Calculated properties

Task: estimate the PBEsol ΔSCF on r²SCAN+rVV10 geometries result for a C atom (in C4H10In; bonded to 3 H and C; one of 2 alike) of reacted InEt3 (split into C4H10In (on O) and C2H5 (on In)) on clean amorphous InGaZnO₄ surface (coverage 0.86 × 10¹⁴ cm⁻²) (remark: not checked against measurements; one small patch, and a learned potential made the glass; other products may be lower).
Answer: core-level C 1s binding-energy shift (relative to C bonded to 3 H and C in gaseous InEt3) 0.25 eV

Task: estimate the ωB97M-V//r²SCAN+rVV10 result for the etch step (*O)3Si(OH) + HCl(g) → (*O)2SiCl(OH) + *OH (HCl breaking the Si-O back bond) on α-cristobalite SiO2(101) with 4.9 single silanols per nm² (1.63 nm² cell) (remark: not checked against measurements).
Answer: adsorption energy before reaction (negative if bound) -0.33 eV, reaction energy (from the separated reactants to the product) 0.86 eV and reaction energy (from the separated reactants to the product, at the best site found) 0.04 eV